Q: What does r2SCAN give for TiRu4Al3 [I4/mmm]?
A: The Re εr at 633 nm wavelength is 3.6 and the ε2 at 633 nm is 10.

Q: What does r2SCAN give for intermetallic La5Ni2Al3 [Cmcm, No. 63]?
A: The Re εr at 633 nm wavelength is -2.0 and the ε2 at 633 nm is 22.